Within r2SCAN, Ca1 Sr1 (Fd-3m, cubic) is found to have a density of 2.16 g/cm³, an energy above competing phases of 31 meV/atom, a cohesive energy of 1.91 eV/atom and a states at Fermi level of 1.59 per eV per atom.

Within PBE, BeTi2O4 (Fd-3m) is found to have a volume of 9 Å³/atom.

Within HSE06, Ba1 Ga1 H1 Pb1 (P3m1, trigonal) is found to have a net moment of 0.0 μB/atom.

aluminium tungstate (Al2W3O12) (Pbcn, orthorhombic) was studied in HSE06, where its theoretical band gap equals 6.2 eV.

Within r2SCAN, H3 In3 Si1 Te3 (Cm, monoclinic) is found to have a density of 4.27 g/cm³ and a cohesive energy of 2.76 eV/atom.

RuAsTe (P21/c) was studied in HSE06, where its theoretical band gap equals 1.6 eV.

Within the RPA on formation and cohesion (on PBEsol's orbitals), In1 Pd1 Y1 (P-62m, hexagonal) is found to have a cohesive energy by the RPA of 4.20 eV per atom.

Be1 F4 Li1 Rb1 (P3, trigonal) was studied in r2SCAN, where its net moment equals 0.0 μB/atom.

Al2 Gd1 Pd1 (Cmcm, orthorhombic) was studied in r2SCAN, where its largest atomic moment equals 7.15 μB, its magnetisation equals 1.14 T, its size of the spin polarisation at Fermi level equals 44 % and its lead of parallel spins over the best other order equals 24 meV per magnetic atom.

Within r2SCAN, TcO(SO4)·H2O (C2, monoclinic) is found to have a volume of 11 Å³/atom.

Fe2 O4 Y1 (P2/c, monoclinic) was studied in r2SCAN, where its density equals 4.83 g/cm³, its energy above competing phases equals 149 meV/atom and its cohesive energy equals 5.82 eV/atom.

Within r²SCAN+U, Na3Cu3Mn2O10 (Cm) is found to have a volume of 11 Å³/atom.

Li3 Pa1 Se4 (P2/c, monoclinic) was studied in r²SCAN+rVV10, where its net moment equals 0.0 μB/atom.

MnMo2O7 (Pnnm) was studied in r²SCAN+U, where its density equals 2.92 g/cm³ and its energy above competing phases equals 37 meV/atom.

Ba3 Pd1 Se5 (P21/m, monoclinic) was studied in HSE06, where its theoretical band gap equals 1.4 eV.

Co1 Li2 O4 Ti1 (P2/c, monoclinic) was studied in r²SCAN+U, where its largest atomic moment equals 2.59 μB, its magnetisation equals 0.00 T and its lead of parallel spins over the best other order equals -1 meV per magnetic atom.

Within r2SCAN, sulvanite Cu3NbSe4 (P-43m) is found to have a volume of 23 Å³/atom.

Within r²SCAN+rVV10, copper monoxide (CuO) (P6222, hexagonal) is found to have an energy of formation of -0.7 eV/atom. As measured, CuO (monoclinic, C2/c) has a formation enthalpy of -157.3 kJ/mol.

Within r2SCAN, silver antimony disulfide (AgSbS2) (Cc, monoclinic) is found to have a net moment of 0.0 μB/atom.

Within r2SCAN, La1 Pt1 Sn1 (F-43m, cubic) is found to have an energy of formation of -1.0 eV/atom.

Within PBE, Rh2Te (Cmcm) is found to have an energy of formation of -0.2 eV/atom.

Mo1 Tc1 Ti2 (Fm-3m, cubic) was studied in r2SCAN, where its energy of formation equals -0.3 eV/atom.

LuTaO4 (P2/c) was studied in HSE06, where its theoretical least direct gap equals 6.17 eV, its density equals 9.39 g/cm³ and its energy above competing phases equals -60 meV/atom. When LuTaO4 (phase not stated) is measured, the density is 9.75 g/cm³.

Within r²SCAN+U, Li1 O2 V1 (I41/amd, tetragonal) is found to have a volume of 9 Å³/atom.